## C12H6N2O2S in P21/c, at 2 GPa
r2SCAN+D4 results
me*: 4.09 m₀

## AsGa₃N₂ in R3
PBEsol results
average volume per atom: 14.6 Å³/atom

## GaIr₇ in Fm3̄m
r2SCAN results
calculated energy band gap: 0.00 eV

## F₆InY in R3̄
r2SCAN results
density ρ: 3.801 g/cm^3
average nearest-neighbor distance: 2.091 Å
cell parameter a: 5.689 Å
unit-cell edge length c: 14.85 Å
avg. NN distance at the Y site (6 neighbors): 2.174 Å

## B₃N₄Sc in P4̄3m
AM05 results
calculated lowest direct bandgap: 3.482 eV

## IrPd₇ in Fm3̄m
vdW-DF2 results
Poisson's ratio νH in the Hill approximation: 0.377
polycrystalline longitudinal elastic wave velocity vl: 3.876 km/s
polycrystalline transverse sound velocity: 1.720 km/s
Debye temperature derived from elastic moduli: 225.8 K

## bismuth trioxide in P4̄2₁c
PBEsol results
me*: 0.29 m₀

## LiLu₂NbO₆ in P2₁/c, +0.8% biaxial strain in the (010) plane
HSE06 results
calculated lowest direct bandgap: 5.316 eV
energy relative to the unstrained structure: 0.746 meV per atom
average in-plane normal stress (+ tensile, − compressive): 1.283 GPa

## F₂Ir₂SeTe in P3m1, P3m1 order with 25% unlike pairs
vdW-DF3-opt2 results
density of electronic states g(E) within roughly 0.4 eV on either side of the Fermi level: 0.673 states/eV per atom

## Al₃Ga₂Mg₃Pd in P6̄2m
r2SCAN-L results
calculated energy band gap: 0.00 eV

## Au₆InPd in I4/mmm
PET-OMat-S (machine-learned potential) results
Hill shear modulus: 16.83 GPa
VRH Young's modulus: 48.33 GPa
C11: 140.9 GPa
C12: 125.0 GPa
C13: 116.0 GPa
C33: 136.9 GPa

## As₂Be in C2/c
TM results
average volume per atom: 18.6 Å³/atom